Simulation summary

| Compound | System | Method | Remark | Result |
|---|---|---|---|---|
| AlN(10-10) with one OH on each surface Al atom and one H on each surface N atom | surface O atom (bonded to H and Al, and to Si of the adsorbate; donating an H bond to O; level with the adsorbate-free surface's top heavy atom; one of 2 alike) beside intact adsorbed SiCl4, adsorbate coverage of 1.08 per nm² | r2SCAN+rVV10 | the surface is metastable, as it has a lower form; at best metastable, as a reacted form is lower | bond length O-H 0.98 Å; bond length O-Al 1.80 Å; bond length O-Si (to the adsorbate) 1.89 Å; hydrogen-bond length from H to its acceptor (donated to O) 2.13 Å |
| hydroxylated monoclinic HfO2(-111) slab carrying 2.3 terminal OH groups, 2.3 bridging OH groups and 2.3 H2O molecules per square nanometer of surface | surface O atom (bonded to H and Hf, and to Al of the adsorbate; 0.2 Å below the adsorbate-free surface's top heavy atom) beside the adsorbed product of the step O-H* + AlMe3 → O-AlMe2* + CH4, adsorbate coverage of 0.76 per nm² | r2SCAN+rVV10 | the product may have lower forms | bond length O-H 0.96 Å; bond length O-Hf 2.18 Å; bond length O-Al (to the adsorbate) 1.85 Å |
| OH-terminated m-ZrO2(-111) (4.5 bridging OH nm⁻²) | surface O atom (bonded to H and Zr, and to Ga of the adsorbate; 0.9 Å above the adsorbate-free surface's top heavy atom) beside intact adsorbed GaEt3, adsorbate coverage of 0.75 per nm² | r2SCAN+rVV10 | a bond of the surface opens | bond length O-H 0.96 Å; bond length O-Zr 2.14 Å; bond length O-Ga (to the adsorbate) 2.02 Å |
| hydroxylated rutile SnO2(110), with 4.7 terminal OH and 4.7 bridging OH per nm² | O atom (in C2H6GaO; bonded to H and Ga; accepting an H bond from O, donating an H bond to O) of the adsorbed product of the step O-GaEt2* + H2O → O-GaEt(OH)* + C2H6 (earlier: GaEt3 binds at O-H and loses Et as C2H6), coverage 0.78 per nm² | r2SCAN+rVV10 | the product may have lower forms | bond length O-H 0.99 Å; bond length O-Ga 1.84 Å; hydrogen-bond length from H to its acceptor (accepted from O) 1.39 Å; hydrogen-bond length from H to its acceptor (donated to O) 1.71 Å; height above the adsorbate-free surface's top heavy atom 1.1 Å |